Calculated properties

MS2 run on W4AlC in No. 97 (remark: doubtful: it includes the strain energy of another functional's geometry) finished: ΔH_mix relative to W2Al (I4/mcm) and W2C (I4/mcm) = 176.1 meV/atom
DFT (r2SCAN) run on NaLiCa2AsP in Pm, 2 + 2 superlattice finished: static dielectric constant κ = 10.0